First-principles data

[DD-r2SCAN] ferroelectric orthorhombic HfO2, Si-vacancy pair (Si_Hf–V_O), lowest formation energy configuration for each q (remark: not checked against measurements): charge-state +2 relaxation volume, Fermi level pinned to the valence band edge = -2.8 Å³, relaxation volume at charge +2, Fermi level at the bottom of the conduction band = 0.8 Å³, biaxial strain coefficient of the formation energy ((001) plane, tensile strain positive) in charge state +2, Fermi energy at the valence-band maximum = 64 meV/%, strain derivative of the defect formation energy under uniaxial tension along [100], charge state +2, Fermi level at the VBM = -29 meV/%
[r2SCAN+rVV10] 6-atom Rh cluster on the bare GaN(10-10) surface, lowest-energy 3D or upright configuration: closest Rh···Rh contact within the cluster = 2.35 angstrom, shortest distance to a surface N atom = 1.96 angstrom, cluster net charge from Bader analysis = 0.11 e, total Hirshfeld spin moment of the cluster = 3.9 μB, E_adh (vs. isolated cluster at its as-adsorbed geometry, positive if bound) = 10.76 eV
[GGA-PBEsol] NiSi [Pnma], random distribution of Pt on the Ni sublattice, 12% of Ni sites, equivalent to 6.2 per 100 total lattice sites: r.m.s. atomic displacement √⟨u²⟩ relative to the lattice sites = 0.07 angstrom, largest principal strain against the perfect crystal at equal volume (in any cell, uncertain by up to 2 points) = 0.8 %
[r2SCAN+rVV10] methyl-terminated amorphous SiO2 with residual OH (2.8 Si-CH3 and 1.4 OH per nm²), a model of SiOCH, reaction PH2(tBu) → C4H10P* + H* (by P-H scission, with the H going to the surface's O, opening one of the surface's Si-O bonds; PH2(tBu) = (tert-butyl)phosphine), 1.45 nm² surface unit cell (remark: one patch of a glass that a learned potential made; the slab may have a lower form): Bader charge on the reacting O atom in the transition state = -1.54 e, Bader charge on the reacting Si atom in the transition state = 3.05 e, Bader charge on the reacting P atom in the transition state = 0.43 e, Bader charge on the reacting H atom in the transition state = 0.52 e
[r2SCAN meta-GGA] amorphous In-Zn-O with In:Zn = 1:3, Zn atom (bonded to 4 O; 3.18 Å from the defect) at interstitial H (charge -1; as a hydroxyl; nearest metals Zn at 2.4 Å, In at 2.5 Å, Zn at 2.6 Å, In at 2.6 Å and Zn at 2.8 Å) (remark: such values missed their lab check; a learned potential made the glass; metals trap two of the electrons, and in HSE06 such forms are almost never as stable as charge +1; includes a lasting rearrangement of the glass): ⁶⁷Zn quadrupolar coupling constant C_Q = 9.9 MHz, quadrupole asymmetry parameter η = 0.57
[B2GP-PLYP-D3(BJ)//ωB97X-D3(BJ)] gas-phase dissociative electron attachment e⁻ + WO2(OEt)2 → WO2(OEt) + OEt⁻ (remark: not checked against measurements): thermochemical threshold at 0 K = 3.15 eV
[r2SCAN-D4//ωB97X-D3(BJ)] gas-phase dissociative electron attachment e⁻ + GaMe(NiPr2) → Ga(NiPr2) + CH3⁻ (remark: not checked against measurements): thermochemical threshold at 0 K = 1.14 eV
[rev-vdW-DF2] S in place of one Rh atom 0.2 Å below the Al/Rh-terminated RhAl(110) surface, S relaxes off the site (remark: this method missed its lab check on pure metals; metastable, as the impurity lies lower away from the site): incorporation energy of S in place of Rh (vs. gaseous H2S less H2 for S, crystalline Rh for the removed atom) = 0.19 eV, energy of the impurity at this site relative to the same kind of site 4.3 Å deep (negative means more stable here) = -3.35 eV